Simulation summary

When an MFM capacitor at V = 0 (film: Pca21 ZrO2 (001), both electrodes: Pd (111)) (8 cation layers thick, fcc Pd strained to match the film, abrupt interfaces, single domain, polarization referenced to cubic fluorite) is calculated with r2SCAN+rVV10 (remark: the same calculation in HSE06 missed its lab check; the electrode is strained by up to 5.9%), the electron Schottky barrier height with polarization pointing away from the interface is 2.28 eV, the n-type SBH (polarization into the interface) is 2.62 eV, the depth of the valence-band maximum below the electrode Fermi level (P away from the interface) is 2.12 eV and the φBp at the interface where P points from the film into the electrode is 1.78 eV.